Simulation summary

| Formula | Space group | System | Method | Remark | Result |
|---|---|---|---|---|---|
| gas-phase reaction SiH3OH → SiH2O + H2 | - | - | RPBE//PBE0-D3(BJ) | the same calculation in ωB97M-V missed its lab check on main-group barriers | one-step enthalpy of activation, 298 K 240.0 kJ/mol |
| amorphous InGaZnO_x (In/Ga/Zn molar ratio 1/1/4) | - | Zn atom (bonded to 4 O; 3.23 Å from the defect) at an O vacancy (charge +2; the missing O was bonded to 1 In, 1 Ga and 2 Zn; nearest metals Ga at 2.0 Å, Zn at 2.1 Å, Zn at 2.6 Å, In at 2.7 Å and Zn at 3.2 Å) | DFT-r2SCAN | such values missed their lab check; a learned potential made the glass; includes a lasting rearrangement of the glass | QCC C_Q for Zn-67 -17.7 MHz; quadrupolar asymmetry parameter η_Q 0.79 |
| diamond cubic silicon | - | Re interstitial defect, charge -1, spin 1, about Td symmetry, nucleus: Re with 10 Si at 2.46 to 2.71 Å, part of the defect and with the most spin | DD-PBE0 on HSE06 geometries | transition-metal guests' couplings missed their lab check; sensitive to the k-mesh; the orbital term is left out, and may be large | isotropic ¹⁸⁷Re hyperfine coupling a -31.1 MHz; axial ¹⁸⁷Re hyperfine coupling b (A∥ = a + 2b) 0.00 MHz |
| cadmium telluride | F-43m, cubic | [110] tensile deformation with full transverse and shear relaxation | HSE06 on r²SCAN geometries | on a coarse k-mesh that may miss the band edges | bandgap at the r2SCAN peak stress 1.11 eV |
| solution-phase reaction HF + In(OH)2(AsH2)(H2O) → AsH3 + InF(OH)2(H2O) (solvent: water) | - | undissociated solutes at 1 mol L⁻¹ in pure water, no explicit solvent molecules | ωB97M-V/C-PCM//B3LYP-D4 | checked against only a few measurements | Gibbs free energy of reaction at 25 °C 1.5 kJ/mol |
| isolated Y⁰–In⁰ atom pair | - | for the lowest-energy unrestricted determinant found | scalar-relativistic LDA | unlike r2SCAN's | number of spin-up minus spin-down electrons with the atoms 1.4 Å apart 0.00 |
| reaction Rh(acac)(CO)2* + H* → Rh(CO)2* + Hacac* on Rh(111) | - | Hacac: acetylacetone (enol), acac: acetylacetonate | RPBE//rev-vdW-DF2 | this method puts whole depositions too far uphill | Δ_rE for separately adsorbed species 0.48 eV |
| a-SiCN:H (21 at.% H, Si46N32C26H28) | - | reaction Si-N + H2O → Si-OH + H-N of one molecule with one Si-N bond, one typical bond, r = 1.79 Å, θ(Si–N–Si) = 115°/124° to it, nearest neighbors of attacked Si: 4 N, of leaving N: 3 Si | rev-vdW-DF2 on r²SCAN+rVV10 geometries | the same calculation in r2SCAN+rVV10 missed its lab check on reaction energies; the glass is a bond-switching model; this glass's gap and easiest reactions may be those of defects | reaction energy ΔE referenced to the isolated molecule and the bare glass, negative if favorable 1.52 eV |
| bare (0001) face of ruthenium | - | reaction RuO4 → RuO3* + O* at a full inhibitor layer of benzenethiol (bound by PhSH → C6H5* + S* + ½ H2; 1.9 per nm²), in-plane cell area 1.57 nm², pressure of the gas 10 Pa | transition-state theory on rev-vdW-DF2//r²SCAN+rVV10 | not checked against measurements; other bonds change too; with estimated vibrations | log10(r_net / s⁻¹) per site at 150 °C, competing reactions neglected 4.3; log10(r_net / s⁻¹) per site at 250 °C, competing reactions neglected 4.3; log10(r_net / s⁻¹) per site at 350 °C, competing reactions neglected 4.2 |
| amorphous SiO2 with 4.1 OH per nm² | - | band of the rock of CH3 bonded to N (mixed with the rock of CH3 bonded to C; the higher in wavenumber of 2 such; 2 modes per cell) at the reacting site after the step O-H* + O-Hf(NEtMe)3* → (O)2Hf(NEtMe)2* + HNEtMe (earlier: Hf(NEtMe)4 binds at O-H and loses NEtMe as HNEtMe), 1.5 nm² cell | r²SCAN+rVV10 | one small patch, and a learned potential made the glass; the product may have lower forms | band composition (share of the assigned motion) 31 % |
| w-AlN:La with La at 8.33% of cation sites | - | biaxially strained (+2%) (0001) film, single Al44La4N48 SQS, coherent polarization reversal through the layered hexagonal phase | DFT-r2SCAN | not checked against measurements | ferroelectric switching barrier 326.9 meV per formula unit; total energy change on polarization reversal with the dopant configuration frozen 1.1 meV per formula unit; c-axis spontaneous polarization, half the polarization change on switching 117.9 μC/cm² |
| reaction AlH2(acac)* → AlH(acac)* + H* on Al/Co-terminated CoAl(110) | - | acac: acetylacetonate | rev-vdW-DF2 | - | Al-H bond length in the transition state (breaking bond) 2.29 Å; magnitude of the TS imaginary frequency with the slab atoms held fixed 378 cm⁻¹; net Bader charge of the adsorbate at the transition state 0.45 e |
| adsorbate-free Cu (111) facet | - | C atom (bonded to 2 H, O and C) of intact adsorbed BuOH, surface coverage 1.14 nm⁻² | RPBE ΔSCF on r²SCAN+rVV10 geometries | its lab check passed, but had no case like this | binding energy of the C 1s photoemission line (zero at the Fermi level, calibrated using one measured line) 286.46 eV |
| HZO | Pc, monoclinic | N at the O position, polar orthorhombic phase, Hf and Zr in alternate (001) planes, charge 0, spin 1/2, on the O site with 2 Hf and 1 Zr at a mean 2.11 Å, about C1 symmetry, nucleus: Hf with 1 N at 2.10 Å and 6 O at 2.11 to 2.24 Å, 2.1 Å from the atom with the most spin | PBEsol on HSE06 geometries | this charge is never the stable one | N↑ − N↓ in the atom's Voronoi cell -0.002 electrons |
| isolated Kr⁰–I⁰ atom pair | - | lowest electronic state identified | scalar-relativistic r²SCAN | - | relative energy E_rel of the second-lowest vs. the lowest electronic configuration found at 0.35 Å 0.15 eV; relative energy E_rel of the second-lowest vs. the lowest electronic configuration found at 0.4 Å 0.71 eV; relative energy E_rel of the second-lowest vs. the lowest electronic configuration found at 0.5 Å 0.16 eV; relative energy E_rel of the second-lowest vs. the lowest electronic configuration found at 0.6 Å 0.32 eV; relative energy E_rel of the second-lowest vs. the lowest electronic configuration found at 0.7 Å 0.63 eV; relative energy E_rel of the second-lowest vs. the lowest electronic configuration found at 1.1 Å 0.60 eV |
| bare (110) face of tungsten | - | reaction [C5H4N]* + Mo(PhEt)2 → [C5H4N]Mo(PhEt)* + PhEt (Mo(PhEt)2 = bis(ethylbenzene)molybdenum) at a full inhibitor layer of pyridine (bound by pyridine → C5H4N* + ½ H2; 4.7 per nm²), less one molecule per cell,, 1.48 nm² surface unit cell | optB88-vdW//r²SCAN+rVV10 | not checked against measurements; a spectator ligand has slipped on or left its metal; a structure isn't fully relaxed | reaction energy from the separated reactants to the adsorbed products -1.94 eV; ΔE, separated reactants → separated products -1.16 eV |
| free-standing GaSe monolayer with an Au adatom | - | - | r²SCAN+rVV10 + spin-orbit coupling | such values missed their lab check | (+/0) charge transition level above the VBM 0.81 eV; (+/0) charge transition level below the CBM 1.76 eV; ε(+1/0) vs. vacuum -5.25 eV; (0/−) charge transition level above the VBM 2.11 eV; (0/−) charge transition level below the CBM 0.46 eV; ε(0/-1) vs. vacuum -3.95 eV |
| melt-quenched amorphous InGaZnO4 (quench rate 270 K/ps) | - | O atom (bonded to 2 In and 2 Zn; 3.19 Å from the defect) at an O vacancy (charge 0; the missing O was bonded to 1 In, 1 Ga and 1 Zn; nearest metals Ga at 1.6 Å, In at 2.4 Å, Zn at 2.5 Å, Zn at 2.8 Å and In at 3.0 Å) | DFT-r2SCAN | not checked against measurements; a learned potential made the glass; it may ionize in a larger cell; with the core hole its sign may differ | O 1s binding energy shift without final-state effects, relative to the O average in the defect-free film -0.09 eV; ΔE_B(O 1s, initial state) with respect to the same site in the defect-free cell 0.10 eV |
| tantalum disilicide | P6222, hexagonal | interstitial Mn diffusion | RPBE on r²SCAN geometries | not checked against measurements | migration energy along [001] 2.24 eV; E_m (3D) 2.50 eV; solution energy at the highest saddle point, relative to bulk Mn 4.15 eV |
| LaAu2Si2 | I4/mmm | r2SCAN structure | LAK | - | ballistic conductance per unit area across the (001) plane 0.426 ×10¹⁵ S/m²; ballistic conductance per unit area across the (100) plane 0.423 ×10¹⁵ S/m²; ballistic conductance per unit area across the (110) plane 0.414 ×10¹⁵ S/m²; ballistic conductance per unit area across the (101) plane 0.428 ×10¹⁵ S/m²; ballistic conductance per unit area across the (111) plane 0.420 ×10¹⁵ S/m² |
| amorphous In-Ga-Zn oxide (In:Ga:Zn = 2:3:1) | - | O atom (bonded to 2 Ga and 1 Zn; 3.73 Å from the defect) at interstitial H (charge +1; as a hydroxyl; nearest metals Ga at 2.4 Å, Ga at 2.7 Å, In at 2.7 Å, Zn at 2.8 Å and Ga at 2.9 Å) | DFT-r2SCAN | such values missed their lab check; a learned potential made the glass | ¹⁷O quadrupolar coupling constant C_Q 5.01 MHz; quadrupolar asymmetry parameter η_Q 0.54 |
| C on Se's site in free-standing monolayer WSe2 (2H) under 2% biaxial tension | - | - | rev-vdW-DF2 | - | lowest-energy charge state for a mid-gap Fermi level 0.00 e |
| NiSi2 | Fm-3m | free-standing 0.81 nm diameter [110] nanowire, 15 atoms per repeat, as Ni5Si10 | PBEsol on rescaled r²SCAN geometries | this method missed its lab check on elements' work functions; run without spin, though it may be magnetic | work function 4.64 eV |
| gaseous AlH(OH2) | - | name: aquahydridoaluminium | ωB97M-V//ωB97X-D3(BJ) | a structure keeps a stray imaginary mode | cation relaxation energy (E_relaxed − E_neutral geometry) -0.28 eV |